Al4Sb3As (P-43m) by DFT-r2SCAN -> density 4.105 g/cm³, mean distance to the nearest neighbour 2.570 Å, lattice constant a 6.053 Å, mean distance from As to its 4 nearest neighbours 2.518 Å, mean distance from Sb to its 4 nearest neighbours 2.657 Å
CdGa2SnAs4 (I-42m) by DFT-r2SCAN -> density 5.468 g/cm³, mean distance to the nearest neighbour 2.516 Å, lattice constant a 5.877 Å, lattice constant c 11.78 Å, mean distance from Ga to its 4 nearest neighbours 2.484 Å
Sc3CoAl3Si2 (P-62m) by DFT-r2SCAN -> density 3.720 g/cm³, mean distance to the nearest neighbour 2.574 Å, lattice constant a 6.562 Å, lattice constant c 3.961 Å, mean distance from the Si site to its 9 nearest neighbours 2.730 Å
TaZnGe2 (P4/nmm) by DFT-r2SCAN -> density 10.13 g/cm³, mean distance to the nearest neighbour 2.644 Å, lattice constant a 3.674 Å, lattice constant c 9.513 Å, mean distance from the Zn site to its 8 nearest neighbours 2.627 Å